DFT results

## V_O with 2 added H near the a-Al2O3/a-InGaZn4O7 interface, within non-crystalline Al2O3, 0.4 Å from interface no. 2
DFT-HSE06 results
remark: one site in one model; this method missed its lab check
one third of the trace of the 115In hyperfine tensor A, atom with the most spin, charge state +1: 9275.2 MHz

## oxygen vacancy complexed with hydrogen in the vicinity of the interface of amorphous Al2O3 with bixbyite-type In2O3(001), 4.7 Å away from interface 1, within the bixbyite In2O3
DFT-HSE06 results
remark: one site in one model; the passivant doesn't stay bonded at the defect; this method missed its lab check
one third of the trace of the 115In hyperfine tensor A, atom with the most spin, charge state +2: 1118.9 MHz